DFT results

Cl-covered Si0.5Ge0.5(100) surface (2×1, 1 Cl on each dimer atom), etch step (*Ge)(*Si)(*SiCl)GeCl + HCl(g) → (*Ge)(*SiCl)GeCl2 + *SiH (HCl breaking the Ge-Si back bond), at the Ge that starts bonded to Cl at 2.16, Si at 2.41, Si at 2.47 and Ge at 2.44 Å, whose 2.41 Å bond breaks, 1.22 nm² cell
functional: r2SCAN+rVV10
remark: one random arrangement of the alloy; other bonds change too; the product probably lies well above its usual form
outward supercell dipole with surface-bound products minus that of the starting surface: 0.03 e Å

P42/nmc-phase ZrO2 whose cation sites are 12.5% La and whose O sites are 3.12% vacant, the vacancies compensating the dopant, clamped to the polar phase's (111) plane at +2% biaxial strain, in its own lowest orientation, one quasi-random Zr28La4O62 cell
functional: DFT-PBEsol
remark: not checked against measurements; the tetragonal cell is distorted, and is tetragonal only on average
shortest axis of the pseudocubic unit cell: 5.187 Å
median of the three pseudocubic lattice parameters: 5.194 Å
longest pseudocubic axis: 5.253 Å

4H-carborundum, nearest-neighbor C_i–Sc_Si pair, 4H polytype, charge +1, Cs symmetry, atom: the defect's C, with 1 C, 1 Si and 1 Sc as neighbours
functional: DFT-r2SCAN
Einstein frequency along the stiffest axis (all other atoms fixed): 1280 1/cm
middle principal Einstein frequency of the atom with the rest of the lattice held fixed: 596 1/cm
lowest principal Einstein frequency of the atom with the rest of the lattice held fixed: 372 1/cm

hydroxylated monoclinic HfO2(-111), with 2.3 terminal OH and 2.3 bridging OH per nm², C atom (in C3H7Cl2Si; bonded to 2 H and 2 C) of reacted Si(nPr)Cl3 (split into C3H7Cl2Si (on Hf and O) and Cl (on Hf)), coverage 0.76 per nm²
functional: PBEsol ΔSCF on r2SCAN+rVV10 geometries
remark: not checked against measurements; other products may be lower
core-level C 1s binding-energy shift (relative to C bonded to 2 H and 2 C in gaseous Si(nPr)Cl3): -1.49 eV

clean Ru(0001), reaction TiCl4 → TiCl3* + Cl* at a full inhibitor layer of aniline (bound by aniline → C6H6N* + ½ H2; 1.9 per nm²), 1.57 nm² cell
functional: optB88-vdW//r2SCAN+rVV10
remark: not checked against measurements
transition-state energy relative to the separated reactants: -2.20 eV
activation barrier relative to the adsorbed state: 0.06 eV
inhibitor-induced shift in transition-state energy (inhibited minus uninhibited surface, each at its best site): 0.48 eV
final-state energy with products adsorbed, relative to reactants at infinite separation: -2.32 eV

gaseous NiCl(OH), name: chloro(hydroxo)nickel
functional: binary-encounter-Bethe (BEB) theory on Hartree-Fock orbitals with an ωB97M-V threshold
remark: not checked against measurements; Hartree-Fock's electronic state may differ from DFT's
electron collisional ionisation rate coefficient in a Maxwellian plasma with kT_e = 2 eV: 1.4e-16 m³/s
electron collisional ionisation rate coefficient in a Maxwellian plasma with kT_e = 3 eV: 1.3e-15 m³/s
electron collisional ionisation rate coefficient in a Maxwellian plasma with kT_e = 5 eV: 9.1e-15 m³/s
electron collisional ionisation rate coefficient in a Maxwellian plasma with kT_e = 10 eV: 5e-14 m³/s

gas-phase dissociative attachment (e + CH2=CF → H + C2HF⁻), parent molecule: 1-fluorovinyl radical
functional: CCSD(T)//ωB97X-D3(BJ)
remark: not checked against measurements
thermochemical threshold Eth(0 K): 2.39 eV

clean W(100), one impact of a neutral 15 eV He atom, incident along the normal, on a line that passes 0.55 Å from W at the top and 1.49 Å from W 1.5 Å below the top, slab at 0 K, depths below the host's highest atom, negative above it
functional: r2SCAN molecular dynamics
remark: one trajectory, not a mean
depth of the impinging particle after 14.3 fs of simulation time: -1.13 Å
depth of the impinging particle after 17 fs of simulation time: -1.42 Å
depth of the impinging particle after 22 fs of simulation time: -2.06 Å
depth of the impinging particle after 27 fs of simulation time: -2.71 Å
depth of the impinging particle after 29.5 fs of simulation time: -3.05 Å
depth of the impinging particle after 34.5 fs of simulation time: -3.72 Å

ZrO2 + 6.25 at.% Si (cation basis), orthorhombic Pbca, antipolar, clamped to the polar phase's (001) plane at +2% biaxial strain, in its own lowest orientation, one quasi-random Zr30Si2O64 cell
functional: DFT-r2SCAN
remark: not checked against measurements
calculated Eg (counting any defect levels): 4.02 eV

reaction Mo(cyclo[C(CHCH3)CHCHCHCHCH])(PhEt)* → Mo(PhEt)* + cyclo[C(CHCH3)CHCHCHCHCH]* on Mo(321), PhEt: ethylbenzene
functional: rev-vdW-DF2
remark: this method puts whole depositions too far uphill; close to its periodic image, so may depend on the cell's size
ΔE_rxn (species adsorbed separately): -0.65 eV

D022-TiGa3, r2SCAN structure
functional: PBEsol + Boltzmann transport with a constant mean free path
remark: the same calculation in r2SCAN missed its lab check; a component's sign depends on the scattering that is assumed
ordinary Hall coefficient for B ∥ a and ωcτ ≪ 1 at 295 K (RH < 0 for electrons): 2.07 ×10⁻¹⁰ m³/C
RH (ordinary, B → 0, B ∥ c, T = 295 K, negative if electron-like): 2.41 ×10⁻¹⁰ m³/C
direction-averaged ordinary low-field Hall coefficient RH at 295 K (negative for electrons): 2.19 ×10⁻¹⁰ m³/C

nitrogen vacancy near the Si4O5N2/Si(001) interface, 0.4 Å into the amorphous Si4O5N2 from interface 1, at a site bonded to 3 Si
functional: TASK
remark: one site in one model; the defect moves or rebonds away from this site; the same calculation in HSE06 missed its lab check
effective correlation energy U_eff at charge state 0: 0.64 eV

Sc-doped GaN in the planar-constrained layered hexagonal phase (33.3% cation substitution, dopants sequentially filling neighboring (0001) planes), stress-free, Ga32Sc16N48 cell
functional: HSE06 on r2SCAN+rVV10 geometries
remark: not checked against measurements
valence-band maximum relative to that of the wurtzite phase, aligned at the anions: 0.63 eV
conduction band minimum relative to that of the wurtzite phase, anion-aligned: -0.20 eV

monoclinic (P21/c) ZrO2 with Ti on 6.25% of the cation sites, clamped to the polar phase's (111) plane at 0% biaxial strain, in its own lowest orientation, one quasi-random Zr30Ti2O64 cell
functional: DFT (LDA)
remark: not checked against measurements; the monoclinic phase is strongly distorted
tr(ε^S)/3 (static, relative): 26.2
static permittivity normal to the film at fixed strain, with its long axis at about 55° to the film's normal, its twofold axis at about 55° to the film's normal and the normal within its acute angle: 23.2
⟨ε∞⟩: 5.39
smallest principal component of the clamped static dielectric tensor: 18.1
middle eigenvalue of the static dielectric tensor at fixed strain: 25.2
largest principal static dielectric constant at fixed strain: 35.2

transition state of the gas-phase reaction MoOCl4 + Si(OOH)(OSiH3)3 → MoO(OOSi(OSiH3)3)Cl3 + HCl, singlet path; second reactant: a molecular model of a hydroperoxide; surface modeled: silica
functional: ωB97X-D3(BJ)
absolute value of the imaginary frequency: 795 1/cm
q_Hirshfeld (first reactant fragment): 0.05 e

reaction NH2* + NH* → NH3* + N* on Hf/N-terminated HfN(100)
functional: rev-vdW-DF2
remark: this method missed its lab check; the program warned about an electronic state; the top lies below the separated reactants or products
E_act vs. separately adsorbed reactants: 1.13 eV

tungsten mononitride in #221, F at a vacancy trap on the N sublattice, F next to 4 W and 8 N, including the vacancy's formation, F taken from HF with release of H2, removed N referred to the pure element
functional: DFT-r2SCAN
remark: not checked against measurements
solution energy E_sol excluding zero-point energy: 1.42 eV
solution energy E_sol including zero-point energy: 1.36 eV

Ge(001) surface with a 2×1 surface unit cell and Cl termination, neutral P atom on Ge's site, 1.28 nm² cell
functional: r2SCAN+rVV10
remark: this method missed its lab check
ΔE_seg (L9 → L1, surface layer), <0 favourable: 0.21 eV
segregation energy to the 2nd atomic layer from the 9th (negative = energetically favored): -0.25 eV
E_seg, 9th → 3rd layer, between dimer rows (negative if favorable): 0.08 eV
energy change on moving the atom from the ninth to the third layer, beneath a dimer row: -0.23 eV
segregation energy to the 4th atomic layer from the 9th, between the dimer rows (negative = energetically favored): 0.01 eV
segregation energy from layer 9 to layer 4 (beneath a dimer row), negative if favorable: -0.17 eV

gas-phase reaction SnMe2(OMe)2 → SnMe2(OMe) + OMe
functional: PBE0-D3(BJ)
Sn-O bond distance to the departing ligand in the reactant complex: 1.974 Å
total WMBO to the leaving ligand: 0.69
k_rel (relaxed force constant) of the bond undergoing dissociation: 305 N/m
net Bader charge on the leaving group in the reactant: -0.67 e
vertical electronic dissociation energy (unrelaxed fragments): 349 kJ/mol

gas-phase reaction ReF6 + H2O → ReF5(OH) + HF
functional: PBE0-D3(BJ)
remark: not checked against measurements; spin-orbit coupling is treated only roughly
reaction enthalpy at 298 K: -1.9 kJ/mol
ΔS(298 K, 1 bar) for the reaction: 5 J/(mol K)

2H-tungsten(IV) selenide in #194, nearest-neighbor O_Se–N_Se pair, 2H polytype, at the measured lattice, charge -1, atom: O with 3 W at 2.09 Å and 1 N at 2.40 Å, part of the defect
functional: r2SCAN ΔSCF
remark: such values missed their lab check
O 1s core-level binding energy shift relative to substitutional O on the Se site in charge state 0: -0.75 eV
initial-state O 1s binding-energy shift with respect to the O_Se defect with charge 0: -0.72 eV
final-state component of the O 1s CLS (vs. O_Se with q = 0): -0.03 eV

cerium(IV) oxide in #225, fluorite-type structure, in shear on (001) along [110], other stresses relaxed
functional: RPBE
true shear stress τ at γ = 21%: 6.41 GPa

amorphous 10:1:1 indium-gallium-zinc oxide, In atom (with a share of the trapped electrons; neighbours O at 2.12, 2.13, 2.15 and 2.35 Å; nearest metal Zn at 3.00 Å; 2.68 Å from the defect) at interstitial H (charge -1; as a hydroxyl; nearest metals In at 2.6 Å, In at 2.7 Å, In at 2.7 Å, In at 2.8 Å and In at 2.9 Å)
functional: DFT-r2SCAN
remark: a learned potential made the glass; it may ionize in a larger cell; metals trap two of the electrons, and in HSE06 such forms are almost never as stable as charge +1
change in s-orbital occupation in the atomic sphere relative to the same atom in the defect-free structure: 0.07

single Ta-for-Rh substitution 0.2 Å under the mixed Al–Rh termination of RhAl(110)
functional: rev-vdW-DF2
remark: this method missed its lab check on pure metals
substitutional formation energy E_form (Ta supplied by solid tantalum, Rh removed to solid rhodium): 2.86 eV
energy of the impurity at this site relative to the same kind of site 4.3 Å deep (negative means more stable here): -0.69 eV